First-principles data

compound & theory & volume [Å³/atom] \\
\hline
monoclinic Pt$_{3}$Si & HSE06 & 14.7 \\